SrTiO3/CaHfO3 superlattice (perovskite structure, (001) orientation), 1:1 cation layers per repeat, no external stress; r²SCAN+rVV10 (remark: not checked against measurements); energy of formation from the perovskites, 0.5 SrTiO3 + 0.5 CaHfO3: 135.8 meV per formula unit